Computed values

Pt₂NiPdGe₂ in #115 was studied in PBEsol+SOC, where its theoretical bandgap energy equals 0.00 eV. La₄N₂O₃ in #12 (+2.4% biaxial strain in the (001) plane) was studied in hybrid DFT (HSE06), where its theoretical bandgap energy equals 2.77 eV. Within DFT (PBEsol), Au2AgSn4 in R-3m (on the lattice of Pt2AgSn4) is found to have a theoretical bandgap energy of 0.00 eV. Within hybrid DFT (HSE06), ZnTe in #181 is found to have a theoretical bandgap energy of 1.27 eV. As measured, ZnTe (phase not stated) has a band gap of 2.25 eV (direct, mainly room-temperature values).